Calculated properties

Compound & System & Theory & Remark & Solution energy at the saddle point of the lowest-barrier hop, relative to bulk Al [eV] \\
\hline
interstitially incorporated Al in amorphous Ni$_{55}$W$_{45}$ & seeded in the largest open-volume sites and relaxed, site-averaged & PBEsol on r2SCAN geometries & not checked against measurements; a learned potential made the glass; other atoms move most in some hops & 1.76 \\